Simulation summary

When an isolated slab with 6 metal-atom layers built from bulk ferroelectric Pca21 HfO$_{2}$ in the (100) orientation (polar axis c, 1×2 cell, bare, doped with 1 La for Hf and 1 F for O per 51 Å² cell, dopants in the outermost cation layer) is calculated with one-shot HSE06 on r²SCAN+rVV10 orbitals and geometries (remark: not checked against measurements; the doped film is only metastable), the E$_{sol}$, La from hexagonal La$_{2}$O$_{3}$ and HF, monoclinic HfO$_{2}$ and H$_{2}$O given off is -2.548 eV per La.
When a free-standing (010) film of 6 cation layers cut from polar orthorhombic (Pca21) ZrO2 (polar axis c, 2×1 cell, bare, doped with 1 La for Zr and 1 interstitial H per 54 Å² cell, dopants in the outermost cation layer) is calculated with r²SCAN on r²SCAN+rVV10 geometries (remark: not checked against measurements), the dopant formation energy with H$_{2}$O and hexagonal La$_{2}$O$_{3}$ as sources and monoclinic ZrO$_{2}$ as sink is -2.045 eV per La and the dopant-induced shift in the vacuum-level step ΔE$_{vac}$ (dopant side minus far side) is -1.68 eV.
We ran r²SCAN on r²SCAN+rVV10 geometries on a free-standing (001) film of 6 cation layers cut from monoclinic (P21/c) Hf0.5Zr0.5O2 (Hf and Zr in alternate planes, 2×1 cell, bare, doped with 1 La for Hf and 1 interstitial H per 53 Å² cell, dopants in the outermost cation layer at the face with the lower vacuum level before doping) (remark: not checked against measurements) and found that its dopant formation energy with H$_{2}$O and hexagonal La$_{2}$O$_{3}$ as sources and monoclinic HfO$_{2}$ as sink is -2.233 eV per La and its vacuum-level offset relative to its undoped value (high-E$_{vac}$ face minus low-E$_{vac}$ face, labelled prior to doping) is 0.55 eV.